First-principles data

compound & space group & theory & remark & magnetic moment [μB/atom] \\
\hline
tetragonal AgMn2FeS4 & I-42m & HSE06 hybrid DFT & - & 0.62 \\
monoclinic MgP4 & P21/c & LAK & - & 0.00 \\
tetragonal PrIrCuGe2 & P4/nmm & DFT (PBE) & 4f moments left out & 0.00 \\
monoclinic NaBi2VO6 & P21 & r2SCAN meta-GGA & - & 0.00 \\
monoclinic Gd3Mg5Tl4 & P2/m & r2SCAN meta-GGA & - & 0.00 \\
monoclinic NaGaH3 & C2/m & HSE06 hybrid DFT & - & 0.00 \\
rhombohedral TlOH & R3m & rev-vdW-DF2 & - & 0.00 \\
trigonal NaBaAl2Si2 & P-3m1 & r2SCAN meta-GGA & - & 0.00 \\
orthorhombic ScOI & Pmmn & r2SCAN+rVV10 & - & 0.00 \\
orthorhombic AgAuOF2 & Pnma & DFT (PBE) & - & 0.00 \\
IrSbTe & P213 & r2SCAN+D4 & - & 0.00 \\
orthorhombic RhTaO4 & Imma & r2SCAN meta-GGA & - & 0.00 \\
Rb2CuRhBr6 & C2/m & r2SCAN+rVV10 & - & 0.00 \\
cubic Na3PSe4 & I-43m & r2SCAN meta-GGA & - & 0.00 \\
orthorhombic PdRuF7 & Cccm & r2SCAN+rVV10 & - & 0.00 \\
GdFeSi2 & Cmcm & r2SCAN meta-GGA & - & 0.00 \\
rhombohedral Nd2O3 & R-3c & r2SCAN meta-GGA & 4f moments left out & 0.00 \\
hexagonal TaNi3B4 & P63/m & DFT (PBE) & - & 0.00 \\
monoclinic Na3YBr6 & P21/c & r2SCAN meta-GGA & - & 0.00 \\
rhombohedral AgAuF6 & R-3m & r2SCAN meta-GGA & - & 0.00 \\
RbIO3 & R3m & HSE06 hybrid DFT & - & 0.00 \\
γ-FeO(OH) & Cmc21 & r2SCAN+rVV10 & - & 0.00 \\
rhombohedral Fe2CoPd & R-3m & r2SCAN meta-GGA & - & 2.05 \\
orthorhombic Zr6Ti7B16 & Immm & r2SCAN meta-GGA & - & 0.00 \\